Calculated properties

compound; space group; system; functional; result
In3Ga3P4As2; No. 1; substitutional Si on the As site (site 1 of 2), 1 in 6; DFT-r2SCAN; "unit cell dimension a 4.041 Å; b-axis lattice constant 8.177 Å; unit-cell parameter c 9.118 Å; average bond length at the dopant site (4 nearest neighbors) 2.479 Å; atomic volume change ΔΩ/Ω0 -0.302 %"
Ca2Cu3; -; (10-10) film, about 11 Å thick; DFT-PBEsol; "unit cell dimension a 4.092 Å; b-axis lattice constant 7.943 Å; mean nearest-neighbour distance 2.557 Å; vertical height h between the lowest and highest atoms 9.236 Å"
Y4CS3; No. 139; -; DFT-r2SCAN; "unit cell dimension a 5.441 Å; unit-cell parameter c 10.91 Å; mass density 4.770 g cm⁻³; mean nearest-neighbour distance 2.615 Å; minimum interatomic distance 2.434 Å"
L21 MnCo2Al; -; substitutional vanadium on the Mn site, 1 in 8; DFT-PBEsol; "unit cell dimension a 5.635 Å; average bond length at the dopant site (8 nearest neighbors) 2.413 Å; atomic volume change ΔΩ/Ω0 0.530 %"
ordered Ga0.75Al0.25Se; No. 156; substitutional Bi on the Se site (site 5 of 8), 1 in 24; r²SCAN+D3(BJ); "unit cell dimension a 3.776 Å; unit-cell parameter c 32.17 Å; average bond length at the dopant site (3 nearest neighbors) 2.656 Å; atomic volume change ΔΩ/Ω0 0.908 %"
V5S4; No. 87; substitutional Pd on the vanadium site (7-fold site), 1 in 15; DFT-r2SCAN; "unit cell dimension a 8.941 Å; unit-cell parameter c 3.222 Å; average bond length at the dopant site (7 nearest neighbors) 2.557 Å; atomic volume change ΔΩ/Ω0 1.981 %"
Hf6ZrCN6; No. 8; substitutional S on the N site (site 2 of 6), 1 in 18; DFT-r2SCAN; "unit cell dimension a 5.616 Å; b-axis lattice constant 3.243 Å; unit-cell parameter c 18.63 Å; average bond length at the dopant site (6 nearest neighbors) 2.496 Å; atomic volume change ΔΩ/Ω0 2.293 %"
Pd9Sn2Bi; P4/mmm; Cd substituting for Sn, 12.5% Cd; DFT-r2SCAN; "unit cell dimension a 4.035 Å; unit-cell parameter c 12.08 Å; average bond length at the dopant site (12 nearest neighbors) 2.849 Å; atomic volume change ΔΩ/Ω0 -0.184 %"